| compound | symmetry | case | theory | remark | result |
|---|---|---|---|---|---|
| Ga₄AsP₃ | P4̄3m | - | PBE | - | E_form -0.40 eV atom⁻¹ |
| BaZnOS | Cmcm | La substituting for Ba, 1 in 8 | r2SCAN+D3(BJ)+SOC | doubtful: it includes the strain energy of another functional's geometry | substitutional energy 0.77 eV |
| Sn₂Si₃CGe₄ | Imm2 | Al(Si) (site 3 of 3), sublattice concentration 1/9 | PBE | - | length of lattice vector a 3.852 Å; cell length b 4.002 Å; length of lattice vector c 28.67 Å; avg. dopant–NN distance (4 neighbors) 2.453 Å; change in cell volume per atom 0.464 % |
| Ga₂AlN₃ | Cm | neutral Cuᵢ, cell size N_atoms = 36 | r2SCAN | - | maximum change in position of a host atom 0.164 Å |
| Ag | - | (0001) thin film, thickness of about 7 Å, with substitution of the outermost Ag by Au | r2SCAN+rVV10 | - | density of electronic states g(E) within roughly 0.2 eV on either side of the Fermi level 0.280 states/eV per atom |
| YTaO4 | P21 | (100) surface, 10.2 Å film | PBEsol | - | mean distance to the closest neighbouring atom 1.996 Å; film thickness measured between the outermost atomic centers 9.560 Å; shortest interatomic distance 1.838 Å |
| GaP | C2/m | neutral Pᵢ, -1% biaxial strain in the (112̄0) plane, 36-atom supercell | HSE06 | doubtful | net μ_spin per cell 0.500 μB; largest single-site spin moment (m_max) 0.064 μB |
| In2SeS | - | sheet | r2SCAN | - | length of lattice vector a 3.960 Å; thickness t measured between outermost atomic centres 5.225 Å |